DD-r2SCAN run on 4H-silicon carbide, N_{i}–N_{C} complex, at the k site of the C sublattice, magnetization 1 μB (charge state +1) and 0 μB (charge state 0), metastable geometry in charge state 0 (remark: it has rearranged away from the named sites; the carrier changes its orbital on the way; from an extrapolated curve; such barriers missed their lab check, and real ones can be far lower) finished: classical hole capture barrier at charge 0 from the configuration coordinate diagram = 0.02 eV
RPBE on rescaled r2SCAN geometries run on additional O atom in a-Ru50Zr50, single supercell, highest saddle of the minimax percolating path, d(Zr) = 2.04, 2.04 Å, d(Ru) = 2.06 Å, ZPE-uncorrected (remark: not checked against measurements; for H in metallic glasses such barriers are mostly above the measured ones; a learned potential made the glass) finished: permeability activation energy E_Φ per atom referenced to ³O2(g) = -2.22 eV